Computed values

At the PW91 level, rhombohedral NbV₂MoS₆ in R3 shows an electronic density of states near the Fermi level (within about 0.2 eV) of 0.587 states/eV per atom, a spin polarization near the Fermi level of 15.52 % and a largest local magnetic moment (spin contribution) of 0.901 μB.

At the WC level, CoAl in P2/m shows an electronic density of states near the Fermi level (within about 0.2 eV) of 0.690 states/eV per atom, a spin polarization near the Fermi level of -19.39 % and a largest local magnetic moment (spin contribution) of 0.720 μB.

According to DFT-PBEsol, trigonal NiCuIn in P3m1 has an electronic density of states near the Fermi level (within about 0.2 eV) of 0.456 states/eV per atom.

Measurements on unstrained TiN (Fm-3m) find a shear modulus of 210 GPa (polycrystal, 298 K) and a Young's modulus of 440 GPa. Measurements on unstrained TiN (cubic, Fm-3m) find a C11 of 625 GPa and a C12 of 165 GPa. According to DFT-PBE, cubic TiN in Fm3̄m (in the unit cell of HfN) has an electronic density of states near the Fermi level (within about 0.2 eV) of 0.559 states/eV per atom, an average vF of 5.648 10⁵ m/s, a GH of 101.3 GPa, an E_VRH of 234.6 GPa, an elastic modulus C11 of 202.9 GPa and an elastic modulus C12 of 70.16 GPa.

At the SCAN level, orthorhombic TiVGe₄ in F222 (uniaxial [010] strain of +3%) shows an electronic density of states near the Fermi level (within about 0.2 eV) of 0.459 states/eV per atom.

According to DFT-PBE, cubic ordered Ta₀.₅Nb₀.₅W in F4̄3m (6 GPa) has an electronic density of states near the Fermi level (within about 0.2 eV) of 0.669 states/eV per atom and an average vF of 7.062 10⁵ m/s.

At the DFT-PBE level, hexagonal Ti₂Ga in P6₃/mmc (uniaxial [112̄0] strain of -1%) shows an electronic density of states near the Fermi level (within about 0.2 eV) of 1.188 states/eV per atom, a total energy per atom referenced to zero strain of 0.723 meV per atom and a uniaxial stress (+ tensile, − compressive) of -1.474 GPa.

According to DFT-r2SCAN, tetragonal InSb in I4̄m2 (in the unit cell of GaSb) has an electronic density of states near the Fermi level (within about 0.2 eV) of 0.328 states/eV per atom and an average vF of 13.55 10⁵ m/s.